First-principles data

[PBE0-D3(BJ) on r2SCAN+rVV10 geometries] amorphous phase of AlN, one He atom, at one cell's bottleneck, in a ring of 5 Al and 5 N atoms, centred 1.12 Å from the nearest atom of the undisturbed glass, closest contact He to N 2.02 Å (remark: not checked against measurements; a learned potential made the glass; bonds of the glass change): percolation barrier for permeation through the glass, measured from the free gas = 2.53 eV, diffusion barrier (highest point on the lowest-barrier path through the glass, relative to the lowest-energy site) = 2.20 eV